First-principles data

Compound, Case, Functional, Remark, Result
dissociation of C2H4O3 into H⁺ and C2H3O3⁻ in aqueous solution, "ligand, in any protonation state: glycolate", ωB97M-V/SMD//B3LYP-D4 with 12 explicit outer waters plus a DLPNO-CCSD(T) correction found without them, the method's mean absolute error on like measurements is 1.0 log units, pKa at 25 °C 3.9
the aqueous equilibrium [MoO2Cl(OH)(H2O)2] ⇌ [MoO3Cl]⁻ + 2 H2O + H⁺, -, ωB97M-V/SMD//B3LYP-D4 with 12 explicit outer waters plus a DLPNO-CCSD(T) correction found without them, the same calculation in ωB97M-V/SMD missed its lab check; the method's mean absolute error on like measurements is 1.9 log units, pKa at 25 °C 5.3
aqueous-phase conversion of [Y(HO2)2(H2O)5]⁺ to [Y(HO2)2(OH)(H2O)3] with release of H2O and H⁺, "ligand, in any protonation state: peroxide", r2SCAN-D4/SMD//B3LYP-D4 with no outer waters and a literature proton hydration energy, the same calculation in ωB97M-V/SMD missed its lab check; the method's mean absolute error on like measurements is 4.0 log units, pKa at 25 °C 10.6
dissociation of [P(OH)4]⁺ into [PO(OH)3] and H⁺ in aqueous solution, -, r2SCAN-D4/SMD//B3LYP-D4 with no outer waters and a literature proton hydration energy, the same calculation in ωB97M-V/SMD missed its lab check; the method's mean absolute error on like measurements is 4.0 log units, pKa at 25 °C -10.7
dissociation of [Ni(C2H3O2)(H2O)5]⁺ into [Ni(C2H3O2)(OH)(H2O)4] and H⁺ in aqueous solution, "ligand, in any protonation state: acetate", PBE0-D3(BJ)/SMD//B3LYP-D4 with 12 explicit outer waters, the same calculation in ωB97M-V/SMD missed its lab check; the method's mean absolute error on like measurements is 2.2 log units, pKa at 25 °C 6.9
aqueous-phase deprotonation step [VOF(OH)2] → [VO2F(OH)]⁻ + H⁺, -, LC-ωPBE-D3(BJ)/SMD//B3LYP-D4 with no outer waters and a literature proton hydration energy, the same calculation in ωB97M-V/SMD missed its lab check; the method's mean absolute error on like measurements is 4.1 log units, pKa at 25 °C 0.8
the aqueous equilibrium C6H5O2⁻ ⇌ C6H4O2²⁻ + H⁺, "ligand, in any protonation state: catecholate", ωB97M-V/SMD//B3LYP-D4 with 12 explicit outer waters plus a DLPNO-CCSD(T) correction found without them, the method's mean absolute error on like measurements is 1.0 log units, pKa at 25 °C 12.9
aqueous equilibrium [CoCl3(H2O)3]⁻ ⇌ [CoCl3(OH)]²⁻ + 2 H2O + H⁺, -, ωB97M-V/SMD//B3LYP-D4 with 12 explicit outer waters, this method missed its lab check; the method's mean absolute error on like measurements is 1.6 log units, pKa at 25 °C 7.9; standard Gibbs energy of reaction at 25 °C 45.0 kJ/mol
aqueous dissociation ([Cu(NH3)3(H2O)2]^2+ = [Cu(NH3)3(OH)]^+ + H2O + H^+), -, ωB97M-V/C-PCM//B3LYP-D4 with no outer waters and a literature proton hydration energy, the same calculation in ωB97M-V/SMD missed its lab check, pKa at 25 °C 6.5
the aqueous equilibrium [Si(C2H4NO2)2(OH)2] + H2O ⇌ [Si(C2H4NO2)2(OH)3]⁻ + H⁺, "ligand, in any protonation state: glycinate", DLPNO-CCSD(T)/CBS//B3LYP-D4 plus ωB97M-V/SMD solvation with no outer waters and a literature proton hydration energy, the same calculation in ωB97M-V/SMD missed its lab check; the method's mean absolute error on like measurements is 4.4 log units, pKa at 25 °C 16.3
aqueous-phase conversion of [GaCl2(H2O)4]⁺ to [GaCl2(OH)(H2O)2] with release of H2O and H⁺, -, ωB97M-V/SMD//B3LYP-D4 with 12 explicit outer waters plus a DLPNO-CCSD(T) correction found without them, the same calculation in ωB97M-V/SMD missed its lab check; the method's mean absolute error on like measurements is 1.9 log units, pKa at 25 °C 0.3
the aqueous equilibrium [Si(C2H4NO2)(OH)3] + H2O ⇌ [Si(C2H4NO2)(OH)4]⁻ + H⁺, "ligand, in any protonation state: glycinate", r2SCAN-D4/SMD//B3LYP-D4 with 12 explicit outer waters, the same calculation in ωB97M-V/SMD missed its lab check; the method's mean absolute error on like measurements is 2.6 log units, pKa at 25 °C 6.4
dissociation of HCN into H⁺ and CN⁻ in aqueous solution, "ligand, in any protonation state: cyanide", ωB97M-V/C-PCM//B3LYP-D4 with no outer waters and a literature proton hydration energy, the same calculation in ωB97M-V/SMD missed its lab check, pKa at 25 °C 8.6
aqueous deprotonation step [TaCl2(OH)4]⁻ → [TaOCl2(OH)3]²⁻ + H⁺, -, PBE0-D3(BJ)/SMD//B3LYP-D4 with no outer waters and a literature proton hydration energy, the same calculation in ωB97M-V/SMD missed its lab check; the method's mean absolute error on like measurements is 4.1 log units, pKa at 25 °C 7.4
the aqueous equilibrium [Fe(C3H3O4)(H2O)5]²⁺ ⇌ [Fe(C3H2O4)(H2O)4]⁺ + H2O + H⁺, "ligand, in any protonation state: malonate", PBE0-D3(BJ)/SMD//B3LYP-D4 with no outer waters and a literature proton hydration energy, the same calculation in ωB97M-V/SMD missed its lab check; the method's mean absolute error on like measurements is 4.1 log units, pKa at 25 °C -4.8
the aqueous equilibrium [Cu(C2H3O2)(H2O)] ⇌ [Cu(C2H3O2)(OH)]⁻ + H⁺, "ligand, in any protonation state: acetate", LC-ωPBE-D3(BJ)/SMD//B3LYP-D4 with no outer waters and a literature proton hydration energy, the same calculation in ωB97M-V/SMD missed its lab check; the method's mean absolute error on like measurements is 4.1 log units, pKa at 25 °C 10.0